Simulation summary

[r2SCAN+rVV10] zinc blende AlN doped with 16.7% Sc on the cation sites, fully relaxed, single Al40Sc8N48 SQS (remark: not checked against measurements): ΔE relative to wurtzite = 95.6 meV per formula unit
[PBEsol] Al0.75Sc0.25N with 33.3% cation-site Ga doping in the layered-hexagonal (h-BN-type) phase, layers held planar, fully relaxed, single Al20Ga16Sc12N48 SQS (remark: not checked against measurements): ΔE relative to wurtzite = 171.4 meV per formula unit
[r2SCAN] zb-Al0.67Sc0.33N with 18.8% of the cations replaced by Be and 6.25% of the N sites left vacant for charge compensation, fully relaxed, single Al23Sc16Be9N45 SQS (remark: not checked against measurements): ΔE relative to wurtzite = 105.4 meV per formula unit
[r2SCAN] layered hexagonal (held flat) ZnO with uncompensated vacancies on 2.08% of the O sites, unstrained Zn48O47 supercell (remark: not checked against measurements): ΔE relative to wurtzite = 121.1 meV per formula unit
[r2SCAN+rVV10] rock salt-type AlN:Sc (33.3% of cations), fully relaxed, single Al32Sc16N48 SQS (remark: this method missed its lab check): ΔE relative to wurtzite = 42.2 meV per formula unit
[HSE06 on r2SCAN+rVV10 geometries] rock salt-type GaN:Er (8.33% of cations), fully relaxed, single Ga44Er4N48 SQS (remark: the same calculation in r2SCAN+rVV10 missed its lab check): ΔE relative to wurtzite = 817.1 meV per formula unit
[r2SCAN] Al0.67Sc0.33N with 2.08% cation-site La doping in the layered-hexagonal (h-BN-type) phase, layers held planar, fully relaxed, single Al31Sc16LaN48 SQS (remark: not checked against measurements): ΔE relative to wurtzite = 110.8 meV per formula unit
[r2SCAN+rVV10] ZnO, layered hexagonal, buckling suppressed by constraint, cation-site dopants Na (4.17%) and Sc (4.17%), fully relaxed, single Zn44Na2Sc2O48 SQS (remark: not checked against measurements): ΔE relative to wurtzite = 78.2 meV per formula unit
[LDA] rock salt AlN with Mg on 16.7% of the cation sites and Ta on 8.33% of the cation sites, stress-free, one quasi-random Al36Mg8Ta4N48 cell (remark: the same calculation in r2SCAN+rVV10 missed its lab check): ΔE relative to wurtzite = 87.0 meV per formula unit
[LDA] cubic rocksalt (B1) AlN with magnesium and vanadium substituting 33.3% and 16.7% of the cations, respectively, fully relaxed, single Al24Mg16V8N48 SQS (remark: the same calculation in r2SCAN+rVV10 missed its lab check): ΔE relative to wurtzite = -39.9 meV per formula unit
[HSE06 on r2SCAN+rVV10 geometries] zinc blende AlN co-doped with 33.3% Zn and 16.7% Ta on the cation sites, fully relaxed, single Al24Zn16Ta8N48 SQS (remark: not checked against measurements): ΔE relative to wurtzite = 55.0 meV per formula unit
[PBEsol] rock salt-type AlN:In (25% of cations), fully relaxed, single Al36In12N48 SQS (remark: the same calculation in r2SCAN+rVV10 missed its lab check): ΔE relative to wurtzite = 395.8 meV per formula unit
[HSE06 on r2SCAN+rVV10 geometries] Al0.67Sc0.33N:Ti with compensating cation vacancies, layered hexagonal with the layers fixed flat, cation-site fractions 6.25% Ti and 2.08% vacant, fully relaxed, single Al28Sc16Ti3N48 SQS (remark: not checked against measurements): ΔE relative to wurtzite = 33.2 meV per formula unit
[r2SCAN+rVV10] layered hexagonal (held flat) AlN with Mg on 8.33% of the cation sites and O on 8.33% of the anion sites, stress-free, one quasi-random Al44Mg4N44O4 cell (remark: not checked against measurements): ΔE relative to wurtzite = 179.3 meV per formula unit
[LDA] AlN with 83.3% cation-site Ga doping in the layered-hexagonal (h-BN-type) phase, layers held planar, fully relaxed, single Ga40Al8N48 SQS (remark: not checked against measurements): ΔE relative to wurtzite = 454.1 meV per formula unit
[r2SCAN] AlN, layered hexagonal, buckling suppressed by constraint, cation-site dopants Zn (12.5%) and Ti (12.5%), fully relaxed, single Al36Zn6Ti6N48 SQS (remark: not checked against measurements): ΔE relative to wurtzite = 165.9 meV per formula unit
[r2SCAN] zinc blende GaN with Lu on 4.17% of the cation sites, stress-free, one quasi-random Ga46Lu2N48 cell (remark: not checked against measurements): ΔE relative to wurtzite = 19.1 meV per formula unit
[LDA] layered hexagonal (held flat) Al0.67Sc0.33N with Lu on 16.7% of the cation sites, stress-free, one quasi-random Al24Sc16Lu8N48 cell (remark: not checked against measurements): ΔE relative to wurtzite = 30.4 meV per formula unit
[r2SCAN+rVV10] rock salt-type Al0.83Sc0.17N:Gd (4.17% of cations), fully relaxed, single Al38Sc8Gd2N48 SQS (remark: this method missed its lab check): ΔE relative to wurtzite = 271.7 meV per formula unit
[PBEsol] zinc blende GaN doped with 33.3% Gd on the cation sites, fully relaxed, single Ga32Gd16N48 SQS (remark: not checked against measurements): ΔE relative to wurtzite = 60.4 meV per formula unit
[r2SCAN] zinc blende ZnO doped with 41.7% Be on the cation sites, fully relaxed, single Zn28Be20O48 SQS (remark: not checked against measurements): ΔE relative to wurtzite = -8.3 meV per formula unit
[PBEsol] zinc blende Al0.75Sc0.25N with In on 16.7% of the cation sites, stress-free, one quasi-random Al28Sc12In8N48 cell (remark: not checked against measurements): ΔE relative to wurtzite = 73.2 meV per formula unit
[HSE06 on r2SCAN+rVV10 geometries] GaN with 50% cation-site Sc doping in the layered-hexagonal (h-BN-type) phase, layers held planar, fully relaxed, single Ga24Sc24N48 SQS (remark: not checked against measurements): ΔE relative to wurtzite = 87.9 meV per formula unit
[PBEsol] layered hexagonal (held flat) ZnO with Mg on 25% of the cation sites, with the dopants filling adjacent basal planes in turn, stress-free, Zn36Mg12O48 cell (remark: not checked against measurements): ΔE relative to wurtzite = 69.5 meV per formula unit
[LDA] zinc blende GaN with Ca on 25% of the cation sites and Ti on 25% of the cation sites, stress-free, one quasi-random Ga24Ca12Ti12N48 cell (remark: not checked against measurements): ΔE relative to wurtzite = 107.9 meV per formula unit
[PBEsol] cubic rocksalt (B1) GaN with zinc and niobium substituting 8.33% and 4.17% of the cations, respectively, fully relaxed, single Ga42Zn4Nb2N48 SQS (remark: the same calculation in r2SCAN+rVV10 missed its lab check): ΔE relative to wurtzite = 762.5 meV per formula unit
[PBEsol] layered hexagonal (held flat) AlN with Sc on 29.2% of the cation sites, stress-free, one quasi-random Al34Sc14N48 cell (remark: not checked against measurements): ΔE relative to wurtzite = 60.3 meV per formula unit
[PBEsol] cubic rocksalt (B1) Al0.75Sc0.25N doped with silicon on 18.8% of the cation sites, charge-balanced by vacancies on 6.25% of the cation sites, fully relaxed, single Al24Sc12Si9N48 SQS (remark: the same calculation in r2SCAN+rVV10 missed its lab check): ΔE relative to wurtzite = 128.6 meV per formula unit
[r2SCAN] rock salt-type Al0.83Sc0.17N:Gd (16.7% of cations), fully relaxed, single Al32Sc8Gd8N48 SQS (remark: the same calculation in r2SCAN+rVV10 missed its lab check): ΔE relative to wurtzite = 297.3 meV per formula unit
[r2SCAN+rVV10] zinc blende ZnO co-doped with 8.33% Li and 8.33% In on the cation sites, fully relaxed, single Zn40Li4In4O48 SQS (remark: not checked against measurements): ΔE relative to wurtzite = 10.3 meV per formula unit
[r2SCAN+rVV10] layered hexagonal (held flat) Ga0.75Sc0.25N with compensating vacancies on 4.17% of the cation sites and compensating vacancies on 4.17% of the N sites, fully relaxed, single Ga34Sc12N46 SQS (remark: not checked against measurements): ΔE relative to wurtzite = 276.0 meV per formula unit
[LDA] GaN with 4.17% cation-site B doping in the layered-hexagonal (h-BN-type) phase, layers held planar, fully relaxed, single Ga46B2N48 SQS (remark: not checked against measurements): ΔE relative to wurtzite = 474.3 meV per formula unit